Task: estimate the ωB97X-D3(BJ) result for NiCl2 + HBr → NiBrCl + HCl (gas-phase protonolysis).
Answer: interatomic distance R(Ni-Br) of the newly created bond in the first product 2.20 angstrom, Mayer bond order of the first product's new nickel–bromine bond 1.19, Hirshfeld stockholder charge on the first product's nickel atom 0.38 e, d(H–Cl) of the new bond in the second product 1.28 angstrom and MBO(H–Cl) for the new bond in the second product 0.99